Q: What does PBE+D3(BJ) give for Pt2SSe3 [C2/m]?
A: The volume per atom is 19.2 Å³/atom.